Simulation summary

Pm-3m ScRh3(100) on Cmcm SnSe(010); r2SCAN+rVV10 (remark: this method failed a lab check: work of separation); interfacial work of separation 2.01 J m⁻²